| Compound | Symmetry | Method | Result |
|---|---|---|---|
| monoclinic PuI2Cl6 | C2/c | r2SCAN+rVV10 | site-resolved magnetic moment (Pu) 3.87 μ_B |
| triclinic indium uranium iodide (In3UI7) | P1 | r2SCAN+U | site-resolved magnetic moment (U) 2.12 μ_B |
| monoclinic rubidium potassium chromium iodide (Rb3K3CrI8) | C2/m | r2SCAN+U+rVV10 | site-resolved magnetic moment (Cr) 3.79 μ_B |
| monoclinic Sc-Co-Ga compound Sc4CoGa | C2/c | r2SCAN | site-resolved magnetic moment (Co) -0.52 μ_B |
| ZrMnZn17 | R3m | r2SCAN | site-resolved magnetic moment (Zr) 0.09 μ_B; site-resolved magnetic moment (Mn) 4.20 μ_B |
| 4H-BaCrO3 | - | r2SCAN+U | site-resolved magnetic moment (Cr) 1.85 μ_B |
| tetragonal Ni-Ru-Cu compound Ni2RuCu | P4/mmm | r2SCAN | site-resolved magnetic moment (Ni) 0.39 μ_B; site-resolved magnetic moment (Ru) 0.36 μ_B |
| NaMgUBr6 | P-31c | r2SCAN+U | site-resolved magnetic moment (U) 2.79 μ_B |
| rhombohedral rubidium plutonium titanium oxide (Rb2Pu3TiO12) | R-3 | r2SCAN+U | site-resolved magnetic moment (Pu) 1.93 μ_B |
| monoclinic Ca-In-Sn compound Ca8InSn2 | C2/m | r2SCAN | site-resolved magnetic moment (In) -0.05 μ_B |
| cubic Ba-Sr-Pd compound Ba2Sr6Pd | Fm-3m | r2SCAN | site-resolved magnetic moment (Ba) 0.04 μ_B |
| tetragonal manganese palladium phosphide (MnPdP) | P4/nmm | r2SCAN | site-resolved magnetic moment (Mn) 2.18 μ_B; site-resolved magnetic moment (Pd) -0.05 μ_B; site-resolved magnetic moment (P) -0.14 μ_B |
| cubic rubidium sodium cadmium fluoride (Rb4NaCd3F12) | Im-3m | r2SCAN | site-resolved magnetic moment (Cd) 0.08 μ_B |
| tetragonal manganese titanium molybdenum oxide (MnTiMoO6) | P4_2nm | r2SCAN+U | site-resolved magnetic moment (Mn) 3.45 μ_B; site-resolved magnetic moment (Ti) 0.07 μ_B; site-resolved magnetic moment (Mo) 0.57 μ_B |
| orthorhombic francium manganese iron fluoride (FrMnFeF6) | Imma | r2SCAN+U | site-resolved magnetic moment (Mn) 4.18 μ_B; site-resolved magnetic moment (Fe) -4.05 μ_B |
| monoclinic uranium hafnium selenide (UHf2Se6) | C2/m | r2SCAN+rVV10 | site-resolved magnetic moment (U) 1.97 μ_B |
| C20H28CoN4O12 | P-1 | r2SCAN+rVV10 | site-resolved magnetic moment (Co) 2.61 μ_B |
| triclinic CoTi3Sn2(PO4)6 | P1 | r2SCAN+U | site-resolved magnetic moment (Co) 2.61 μ_B |
| orthorhombic copper bromide (Cu2Br3) | Imm2 | r2SCAN+rVV10 | site-resolved magnetic moment (Cu) 0.14 μ_B |
| orthorhombic cesium silver chromium sulfide (Cs2AgCrS4) | Fddd | r2SCAN+rVV10 | site-resolved magnetic moment (Cr) 1.20 μ_B; site-resolved magnetic moment (S) -0.06 μ_B |
| orthorhombic lithium thallium plutonium chloride (Li2TlPuCl8) | Cmmm | r2SCAN+rVV10 | site-resolved magnetic moment (Pu) 4.66 μ_B |
| tetragonal scandium hafnium silicide (ScHf5Si4) | P4/m | r2SCAN | site-resolved magnetic moment (Sc) 0.16 μ_B |
| monoclinic thallium mercury neptunium chloride (Tl2HgNpCl8) | P2/m | r2SCAN+U | site-resolved magnetic moment (Np) 2.88 μ_B |
| hexagonal Zr4AuC2S | P-6m2 | r2SCAN | site-resolved magnetic moment (Au) 0.07 μ_B |